Calculated properties

Q: What does RPBE + dilute-defect thermodynamics give for a vanadium self-interstitial in hexagonal VSi₂ (P6₂22) (remark: not checked against measurements; a host atom left its site as it relaxed; may not be converged with the cell's size)?
A: The low-temperature effective formation energy at exact stoichiometry is 5.48 eV.

Task: estimate the RPBE + dilute-defect thermodynamics result for an Os antisite on the Si site (Os_Si) in cubic OsSi (Pm3̄m) (remark: not checked against measurements).
Answer: low-temperature effective formation energy at exact stoichiometry 3.91 eV

Q: What does r2SCAN + dilute-defect thermodynamics give for a Ta antisite on the Si site (Ta_Si) in tetragonal Ta₂Si (I4/mcm) (remark: not checked against measurements)?
A: The low-temperature effective formation energy at exact stoichiometry is 3.64 eV.

Q: What does PBEsol + dilute-defect thermodynamics give for an Al antisite on the vanadium site (Al_V) in tetragonal Al₃V (I4/mmm) (Al3Ti-type structure) (remark: not checked against measurements)?
A: The low-temperature effective formation energy at exact stoichiometry is 1.84 eV.

Task: estimate the RPBE + dilute-defect thermodynamics result for a vacant Cu site (Va_Cu) in trigonal Cu₂Al₃ (P3̄m1) (remark: not checked against measurements; defects are too plentiful for the dilute model).
Answer: low-temperature effective formation energy at exact stoichiometry 0.20 eV

Task: estimate the PBEsol + dilute-defect thermodynamics result for interstitial Sc in Al2Sc (Fd-3m) (having pushed one Al off its site) (remark: not checked against measurements).
Answer: low-temperature effective formation energy at exact stoichiometry 4.35 eV

Task: estimate the r2SCAN + dilute-defect thermodynamics result for an Al self-interstitial (Alᵢ) in cubic Al₂Y (Fd3̄m) (remark: not checked against measurements; a host atom left its site as it relaxed).
Answer: low-temperature effective formation energy at exact stoichiometry 3.88 eV

Q: What does r2SCAN + dilute-defect thermodynamics give for a vacant Al site (Va_Al) in cubic Zr₃Al (Pm3̄m) (remark: not checked against measurements)?
A: The low-temperature effective formation energy at exact stoichiometry is 2.37 eV.